Simulation summary

Within r2SCAN+rVV10//rev-vdW-DF2, the reaction 3 Ni(s) + SiH4(g) → Ni3Si(s) + 2 H2(g) (remark: not checked against measurements) is found to have an electronic energy change of the reaction, ΔE of -1.96 eV, a reaction free energy at 200 °C with each gas at 1 bar of -2.50 eV, a reaction free energy at 300 °C with each gas at 1 bar of -2.59 eV and a reaction free energy at 400 °C with each gas at 1 bar of -2.70 eV.
Within DFT-PBEsol, Ti₄₈W₁₂N₄₀ with an amorphous structure (quenched from the melt) (remark: a learned potential made the glass) is found to have a typical spacing between each tungsten atom and the closest other tungsten atom of 2.67 Å, a typical d(W–nearest N) of 2.03 Å, a typical d(W–nearest Ti) of 2.70 Å, a typical spacing between each nitrogen atom and the closest other nitrogen atom of 2.73 Å, a typical d(N–nearest Ti) of 1.99 Å and a typical spacing between each titanium atom and the closest other titanium atom of 2.73 Å.
Ga on C's site in C (Fd-3m) (charge -1) was studied in r2SCAN + T-matrix (remark: not checked against measurements), where its lowest phonon resonance frequency (sharp or broad resonance) in the scattering phase shifts equals 8.5 THz.
The reaction Si-N + HCl → Si-Cl + H-N of one molecule with one Si-N bond in amorphous Si₄O₅N₂ network (at one 1.75 Å bond picked for a low transition state, with the attacked Si bonded to 2 O and 2 N, and the leaving N to 3 Si at angles of 115° and 129° to the bond, at the transition state) was studied in r2SCAN+rVV10 (remark: a learned potential made the glass; the attacked bond doesn't fully break), where its distance of the departing nitrogen atom from the attacked silicon atom equals 1.85 Å, its r(Si_attacked–Cl_molecule) equals 2.92 Å, its distance of the transferred hydrogen atom from the molecule's chlorine atom equals 1.72 Å and its distance of the transferred hydrogen atom from the leaving nitrogen atom equals 1.16 Å.
Within DFT-r2SCAN, N in place of O with additional H near the interface of amorphous SiO₂ atop amorphous InGaZnO₄ in model 2 (1.5 Å from interface 1 on the amorphous InGaZnO₄ side) (remark: one site in one model; the glass itself may hold the carrier; the passivant doesn't stay bonded at the defect; a nearby site is lower; a lower state of another sort isn't counted; includes a wider rearrangement of the stack; an unsure charge correction; its depth differs with its charge; the same calculation in HSE06 missed its lab check) is found to have a defect level (+6/+5) above EV of a-InGaZnO₄ of 0.69 eV and a defect level (+6/0) above EV of a-InGaZnO₄ of 0.68 eV.
gaseous CrO2Br (name: bromodioxochromium) was studied in G0W0@ωB97X-D3(BJ)//ωB97X-D3(BJ) (remark: not checked against measurements), where its IE of occupied level 7, numbered from the top with degenerate levels merged equals 13.8 eV, its IE of occupied level 8, numbered from the top with degenerate levels merged equals 13.9 eV, its IE of occupied level 9, numbered from the top with degenerate levels merged equals 14.4 eV, its IE of occupied level 10, numbered from the top with degenerate levels merged equals 14.5 eV, its IE of occupied level 11, numbered from the top with degenerate levels merged equals 14.6 eV and its IE of occupied level 12, numbered from the top with degenerate levels merged equals 15.1 eV.
Within PBEsol ΔSCF on r2SCAN+rVV10 geometries, an O atom (bonded to C and Ti, and to Ir of the surface; one of 3 alike) of intact adsorbed Ti(OMe)4 on clean Ir(111) surface (at a coverage of 0.98/nm²) (remark: not checked against measurements) is found to have a core-level O 1s binding-energy shift (relative to O bonded to C and Ti in gaseous Ti(OMe)4, after adding the adsorbate-free surface's work function) of -0.28 eV.
the nonpolar orthorhombic Pbcn polymorph of HfO₂ in which Gd occupies 6.25% of the metal positions and F occupies 3.12% of the anion positions (stress-free, Hf₃₀Gd₂O₆₂F₂ SQS supercell, one configuration) was studied in DFT-r2SCAN (remark: not checked against measurements), where its relative energy with respect to the ferroelectric Pca2_1 phase equals 33.3 meV per formula unit.
An H atom (of a hydroxyl; nearest O at 0.967 and 2.19 Å; its O has In at 2.15 Å (which has 5 O), In at 2.30 Å (7 O), In at 2.56 Å (7 O)) at interstitial H (charge -1; as a hydroxyl; nearest metals In at 2.6 Å, In at 2.6 Å, Ga at 2.8 Å, Ga at 2.9 Å and In at 2.9 Å) in a-In-Ga-O (cation ratio In:Ga = 2:1) was studied in HSE06 on r2SCAN geometries (remark: such values missed their lab check, which had only other elements; a learned potential made the glass; it may ionize in a larger cell; metals trap two of the electrons, and in HSE06 such forms are almost never as stable as charge +1; includes a lasting rearrangement of the glass), where its nuclear quadrupole coupling constant C_Q of ²H equals 0.296 MHz and its η (EFG) equals 0.04.
Within LAK on r2SCAN geometries, a Zn atom (bonded to 4 O; 2.66 Å from the defect) at interstitial H (charge -1; as a hydroxyl; nearest metals Zn at 2.6 Å, Zn at 2.7 Å, Ga at 2.7 Å, In at 2.8 Å and Ga at 2.9 Å) in a-In–Ga–Zn–O with cation ratio In:Ga:Zn = 1:3:2 (remark: such values missed their lab check; a learned potential made the glass; metals trap two of the electrons, and in HSE06 such forms are almost never as stable as charge +1) is found to have a ⁶⁷Zn quadrupolar coupling constant C_Q of 20.1 MHz.
Within DFT (LDA), cation-codoped polar orthorhombic HfO₂ containing Al (6.25% of cation sites) and Nb (6.25% of cation sites) (epitaxially strained to the (001) plane of the polar phase at -2% biaxial strain, in its own lowest-energy orientation, single Hf₂₈Al₂Nb₂O₆₄ SQS) (remark: not checked against measurements) is found to have a shortest axis of the pseudocubic unit cell of 4.842 Å, an intermediate pseudo-cubic cell parameter of 5.075 Å and a long-axis lattice parameter of the pseudocubic cell of 5.191 Å.
Sc on Hf's site next to a vacancy of O in HfZrO4 (Pc) (on the O site with 2 Hf + 1 Zr neighbours at a mean 2.11 Å, net spin 1 μB at charge -2 and 0 μB at charge -3, in a metastable form at charge -2) was studied in DFT-HSE06 (remark: the pair isn't bound at some charges), where its ε(2-/3-) − Ev equals 5.14 eV and its Ec − ε(2-/3-) equals 0.48 eV.
Within PBEsol ΔSCF on r2SCAN+rVV10 geometries, an O atom (bonded to O and Si of the surface) of adsorbed atomic O on SiO₂ (amorphous, 4.1 surface F per nm²) (at a coverage of 0.69/nm²) (remark: not checked against measurements; one small patch, and a learned potential made the glass; the surface is metastable, as it has a lower form; a bond of the surface opens; less sure, as electrons probably drifted into a level that the hole pulls down) is found to have a ΔBE(O 1s) vs. gas-phase H₂O (reference O bonded to 2 H) of -0.21 eV.
A Zn atom (bonded to 4 O at 1.92 to 2.09 Å) in a-In–Ga–Zn–O with cation ratio In:Ga:Zn = 5:1:6 (quenched sample no. 7, free of defects) was studied in LAK on r2SCAN geometries (remark: such values missed their lab check; a learned potential made the glass; the sign means little, as η is near 1), where its ⁶⁷Zn quadrupolar coupling constant C_Q equals -22.2 MHz.
Within r2SCAN on HSE06 geometries, vanadium at the Si position adjacent to interstitial F in 4H-CSi (4H polytype, charge -2, spin 1, on the hexagonal site of Si, about Cs symmetry, nucleus: V with 1 F at 1.92 Å and 4 C at 2.03 to 2.09 Å, part of the defect and with the most spin) (remark: not checked against measurements) is found to have a ⁵¹V quadrupolar coupling constant of 9.46 MHz.
N_O–Vac_O in rutile GeO₂ (q = 0, S = 1/2, approximately C_2v symmetry) was studied in r2SCAN on HSE06 geometries (remark: this charge is never the stable one), where its total spin-up minus spin-down population of the Ge atoms equals 0.54 electrons, its total spin-up minus spin-down population of the N atoms equals 0.08 electrons and its total spin-up minus spin-down population of the O atoms equals 0.38 electrons.
an intermediate of the gas-phase silylation Pt(CH3)2(cod) + SiHCl3 → Pt(SiCl3)(CH3)(cod) + CH4 (singlet, whose only reacting bonds are the old Pt-C and the new Pt-Si; cod: 1,5-cyclooctadiene) was studied in PW6B95-D3(BJ)//ωB97X-D3(BJ) (remark: not checked against measurements), where its 298 K enthalpy referenced to the isolated reactants equals -15.3 kJ mol⁻¹.
Within rev-vdW-DF2, the reaction 11/3 Ni2Al3(s) + Ni(CO)4(g) → 4/3 Al2O3(s) + 25/3 NiAl(s) + 4 C(s) (remark: this method missed its lab check, putting depositions too far uphill) is found to have an electronic energy change of the reaction, ΔE of -15.42 eV, a reaction free energy at 200 °C with each gas at 1 bar of -13.71 eV, a reaction free energy at 300 °C with each gas at 1 bar of -13.37 eV and a reaction free energy at 400 °C with each gas at 1 bar of -13.03 eV.
Within TASK, substitutional Zn on an Hf site near the amorphous HfO₂/amorphous InGaZnO₄ interface (0.5 Å deep in the a-HfO₂ layer measured from interface 2, bonded to 8 O) (remark: one site in one model; a metastable level in HSE06; the glass itself may hold the carrier; involves a charge at which the stack's own anions bond to each other; not converged with the cell's size; the same calculation in HSE06 missed its lab check) is found to have a defect level (0/-1) above EV of a-InGaZnO₄ of 0.83 eV.
Within HISS, the point defect Sb_La in A-La₂O₃ (total spin moment of 0 μB in the 0 charge state and 1 μB in the -1 charge state) (remark: one charge is never the lowest (negative U); such values missed their lab check) is found to have a structural relaxation energy of the q = 0 state from the atomic positions of the q = -1 state of 2.19 eV, a Huang–Rhys factor on the q = 0 potential energy surface, starting from the q = -1 structure of 74, an effective harmonic phonon energy of the q = 0 potential energy curve in the 0/-1 configuration coordinate diagram of 27 meV and an effective harmonic phonon energy of the q = -1 potential energy curve in the 0/-1 configuration coordinate diagram of 19 meV.
Hf on Al's site next to Hf on Al's site in alpha-Al2O3 (R-3c) (in its lowest form at each charge) was studied in DFT-HSE06 (remark: the supercell may bias an open shell's anisotropy; not checked against measurements), where its change in defect formation energy at -1.5% volumetric strain under hydrostatic deformation, charge state -1, Fermi level at the VBM equals 622 meV, its change in defect formation energy at +1.5% volumetric strain under hydrostatic deformation, charge state -1, Fermi level at the VBM equals -603 meV, its change in defect formation energy at -2% biaxial strain in the (001) plane for charge state -1, with the Fermi level at the VBM equals 1133 meV, its change in defect formation energy at +2% biaxial strain in the (001) plane for charge state -1, with the Fermi level at the VBM equals -1319 meV, its E_form(ε = -1%) − E_form(ε = 0), uniaxial σ ∥ [100], q = -1, EF = EV, lowest-energy orientation equals 177 meV and its E_form(ε = +1%) − E_form(ε = 0), uniaxial σ ∥ [100], q = -1, EF = EV, lowest-energy orientation equals -276 meV.
a near-interfacial V_O center in the SiO₂ (amorphous)/β-Ga₂O₃(-201) stack (1.0 Å into β-Ga₂O₃ from interface 1) was studied in HISS (remark: one site in one model; shallow levels aren't counted), where its stable charge state at EF = VBM of β-Ga₂O₃ equals 2 e and its stable charge state q for EF at conduction-band minimum of β-Ga₂O₃ equals 0.00 e.
Mg_Al–Mg_Al in wurtzite AlN (P6₃mc) (charge +1, spin 3/2, about C1 symmetry, nucleus: N with 3 Al at 1.90 to 1.93 Å and 1 Mg at 2.12 Å, 3.27 Å from the atom with the most spin) was studied in DFT-HSE06, where its isotropic ¹⁴N hfcc equals 5.10 MHz, its axial part b of the ¹⁴N hyperfine interaction (A∥ = a_iso + 2b) equals 9.69 MHz, its ¹⁴N NQCC equals 4.83 MHz, its quadrupole asymmetry parameter equals 0.02, its Voronoi atomic spin population ρ equals 0.614 electrons and its local s-channel spin population (PAW-sphere projection) equals 0.014 electrons.
Within r2SCAN+rVV10 + harmonic transition-state theory on rescaled r2SCAN geometries and vibrations, P interstitial migration in AlNi₃ (Pm-3m) (P kicks out Ni and takes its lattice site en route) (remark: not checked against measurements; run without spin, though r2SCAN would give the crystal moments; most of the impurity would be trapped at vacancies, so a measured diffusivity would be lower) is found to have a log10 of the diffusion coefficient in m²/s at 100 °C of -28.9, a log10 of the diffusion coefficient in m²/s at 400 °C of -18.5, a log10 of the diffusion coefficient in m²/s at 800 °C of -13.7, an Arrhenius activation energy Ea of diffusion at 400 °C of 1.74 eV and a log10 of the diffusion pre-exponential factor D0 (m²/s) at 400 °C of -5.5.